With transition-state theory on optB88-vdW//r2SCAN+rVV10 (no better than guessing on published processes), we obtain for the initial uptake of HfI4 with no inhibitor on hydrogen-terminated silicon (100) (2×1, one hydrogen per dimer atom) compared to amorphous SiO₂ with 4.1 OH groups per square nanometer (precursor at 10 Pa) (remark: r2SCAN+rVV10 missed its lab check on sticking probabilities; first steps on ideal surfaces, not a film's selectivity; one patch of a glass that a learned potential made; the limits are for a further step that takes 1 s or no time; the reference surface relaxed to a lower form; the slab has a lower form; this approach missed its lab check on selectivity) a lower limit of the log10 uptake rate ratio (H-terminated Si/SiO₂) at 150 °C of -18.8, a lower limit of the log10 uptake rate ratio (H-terminated Si/SiO₂) at 250 °C of -16.3, a lower limit of the log10 uptake rate ratio (H-terminated Si/SiO₂) at 350 °C of -14.5, an upper limit on the base-10 logarithm of the ratio of precursor uptake rates on hydrogen-passivated silicon versus SiO₂ at 150 °C of -10.9, an upper limit on the base-10 logarithm of the ratio of precursor uptake rates on hydrogen-passivated silicon versus SiO₂ at 250 °C of -9.9 and an upper limit on the base-10 logarithm of the ratio of precursor uptake rates on hydrogen-passivated silicon versus SiO₂ at 350 °C of -9.1.